Simulation summary

| formula | symmetry | system | theory | remark | result |
|---|---|---|---|---|---|
| rutile tin dioxide | - | Co_{Sn} defect, spin state with total moment 1 μB for defect charge 0 and 2 μB for defect charge -1, metastable form of the defect at charge -1 | HISS | a lower electronic state was found; such values missed their lab check | Eem for electron capture at q = 0 (vertical, if radiative) 1.30 eV; optical ionization energy (vertical) for electron detrapping from charge -1 3.25 eV; vertical luminescence energy for valence-band hole capture, initial defect charge -1 0.80 eV; vertical absorption energy for exciting a valence band electron to the defect at charge 0 2.75 eV |
| alpha-Al2O3 | R-3c | Cu on Al's site, net spin 1 μB at charge +1 and 2 μB at charge 0 | HISS | such values missed their lab check | Eem for electron capture at q = +1 (vertical, if radiative) 7.87 eV; vertical absorption energy for exciting a valence band electron to the defect at charge +1 1.58 eV |
| HfZrO4 | Pc | Ga on Hf's site next to a vacancy of O, on the O site with 2 Hf + 1 Zr neighbours at a mean 2.11 Å, net spin 0 μB at charge -1 and 1 μB at charge -2 | r²SCAN | the host also self-traps holes; such energies were too low in their lab check | vertical luminescence energy for valence-band hole capture, initial defect charge -2 3.44 eV |
| diamond cubic silicon | - | Te_{Si}-Pt_{Si} associate, N↑ − N↓ equivalent to 0 μB at q = +2 and 1 μB at q = +1 | HSE06 | such energies were too low in their lab check | Eem for electron capture at q = +2 (vertical, if radiative) 0.75 eV; optical ionization energy (vertical) for electron detrapping from charge +1 1.02 eV; vertical luminescence energy for valence-band hole capture, initial defect charge +1 0.12 eV; vertical absorption energy for exciting a valence band electron to the defect at charge +2 0.39 eV |
| BN | F-43m | B on N's site, net spin 0 μB at charge +4 and 1 μB at charge +3 | HISS | one charge is never the lowest (negative U); an unsure charge correction; such values missed their lab check | Eem for electron capture at q = +4 (vertical, if radiative) 3.64 eV; vertical absorption energy for exciting a valence band electron to the defect at charge +4 3.01 eV |
| zinc-blende SiGe | F-43m | H_{i}-C_{Si} associate, ordered-alloy cell, spin magnetization 1 μB with defect charge 0 and 0 μB with defect charge -1, defect charge -1 taken in a metastable atomic arrangement | DD-r2SCAN | the same atoms are lower as another defect; such values missed their lab check | Eem for electron capture at q = 0 (vertical, if radiative) 0.07 eV; optical ionization energy (vertical) for electron detrapping from charge -1 0.42 eV; vertical luminescence energy for valence-band hole capture, initial defect charge -1 0.67 eV; vertical absorption energy for exciting a valence band electron to the defect at charge 0 1.02 eV |
| bixbyite indium oxide | Ia-3 | v_{In}-Ti_{In} associate, on In bonded to 6 O at 2.18 Å on average and In bonded to 6 O at 2.19 Å on average, magnetization 1 μB per cell at charge +1 and 0 μB per cell at charge 0 | DD-r2SCAN | one charge is never the lowest (negative U); the host also self-traps holes; such values missed their lab check | vertical luminescence energy for valence-band hole capture, initial defect charge 0 0.82 eV |
| alpha-quartz SiO2 | P3221 | Zr on Si's site next to interstitial O, net spin 1 μB at charge +1 and 0 μB at charge 0 | HSE06 | it has rearranged away from the named sites; such energies were too low in their lab check | Eem for electron capture at q = +1 (vertical, if radiative) 3.26 eV; vertical absorption energy for exciting a valence band electron to the defect at charge +1 4.56 eV |